Calculations on CoPS [Pca21] with DFT (PBEsol) yield a median of the optical transition energies of 3.104 eV.

Calculations on Co$_4$SrBaC$_4$ [No. 97] with hybrid DFT (HSE06) yield a theoretical electronic band gap of 0.00 eV.

With r²SCAN0, we obtain for In2Ga3P4Sb [Cm] a theoretical direct gap E$_g$,dir of 2.314 eV.

Calculations on Co$_5$IrWTa [No. 38] with DFT (LDA) yield an average DOS within approximately ±0.2 eV of the Fermi level of 0.911 states/eV per atom.

Calculations on Zn$_4$Cd$_4$Se$_7$Te [No. 25] with DFT (r2SCAN) yield an E$_f$ of -0.75 eV atom⁻¹.

Calculations on CdPb$_3$Se$_4$ [No. 123] (+2% biaxial strain in the (100) plane) with DFT (r2SCAN) yield a strain energy E$_s$ of 6.273 meV atom⁻¹ and a mean biaxial stress (tension positive) of 1.805 GPa.

Calculations on Ba2Sc2P2O [I4/mmm] with MACE-MPA-0 (machine-learned potential) yield an E$_f$ of -1.76 eV atom⁻¹.

Calculations on NbS$_2$ (niobium disulfide) [No. 194] (-2% uniaxial strain along [11-20]) with r²SCAN+D3(BJ) yield a unit cell dimension a of 3.350 Å, a c lattice constant of 23.63 Å, a density of 4.603 g cm⁻³, an average nearest-neighbour interatomic distance of 2.463 Å, a shortest S–neighbor distance in the first coordination shell of 2.461 Å and a largest S–ligand distance in the first coordination shell of 2.478 Å. In the lab, unstrained NbS2 (phase not stated) shows a density of 4.4 g/cm³.

Calculations on C$_4$H$_5$N$_3$O$_2$ [No. 1] (at 4 GPa) with r²SCAN+D3(BJ)-ATM yield a reciprocal of the direction-averaged inverse hole effective mass of 1.528 mₑ.

With DFT (PBEsol), we obtain for BiSc$_5$Se$_4$ [No. 71] a B$_0$ of 83 GPa.

Calculations on AuPd$_2$Sr$_4$ [No. 166] (R-3m order with 50% unlike pairs) with DFT (r2SCAN) yield an average DOS within approximately ±0.4 eV of the Fermi level of 0.494 states/eV per atom and a total energy with respect to the R-3m configuration with 100% unlike-atom pairs of -7.228 meV atom⁻¹.

With DFT (r2SCAN), we obtain for SnCuSiP$_3$ [No. 8] a density of 4.192 g cm⁻³, an average nearest-neighbour interatomic distance of 2.294 Å, a unit cell dimension a of 6.682 Å, a unit cell dimension b of 11.47 Å, a c lattice constant of 6.666 Å and an interaxial angle β in the conventional cell of 109.9 °.